Calculated properties

Compound, Space group, Case, Functional, Result, expt.
Mn3B2 (101) surface, P4/mbm, 7.7 Å thick film, AM05, E_vac − EF 4.0 eV, -
VRh2Pt, Ama2, -, MS1, density of electronic states g(E) within roughly 0.2 eV on either side of the Fermi level 0.698 states/eV per atom, -
MgPb2S2Se (11-20) surface, P3m1, 6.1 Å thick film, r2SCAN, surface formation energy 0.6 J/m2, -
PbPtF6, R-3m, -, HSE06, a 7.364 angstrom; lattice constant c 7.137 angstrom; density ρ 7.673 g/cm^3; nearest-neighbor distance averaged over all atoms 2.039 angstrom; average nearest-neighbor distance around Pb (CN = 12) 2.767 angstrom, "a = 7.23, c = 7.07 Å (BaGeF6 type, powder), density = 7.98 g/cm³ (BaGeF6 type, powder)"
Ca2Pd4Ga3Sb, P-4m2, "V_Pd^{×} (site 2 of 3), 30-atom supercell", r2SCAN, density of electronic states g(E) within roughly 0.4 eV on either side of the Fermi level 0.409 states/eV per atom, -
Ta10Nb (001) surface, C2/m, 14.2 Å thick film, rev-vdW-DF2, E_vac − EF 4.0 eV, -
FePtPdNi (100) surface, I-4m2, 5.7 Å thick film, r2SCAN, density of electronic states g(E) within roughly 0.2 eV on either side of the Fermi level 0.873 states/eV per atom; largest local magnetic moment (spin contribution) 3.443 μ_B, -
PtAuCu6, P4/mmm, "Fe_Pt, site fraction 1/4", r2SCAN, a 3.706 angstrom; lattice constant c 7.382 angstrom; mean dopant-site bond length (CN = 12) 2.573 angstrom; change in average atomic volume -0.571 %, -